First-principles data

compound	symmetry	theory	span of ¹¹³Cd's shielding [ppm]
AgCdInS3	Cm	an NMR calculation (GIPAW in r2SCAN-L)	179.1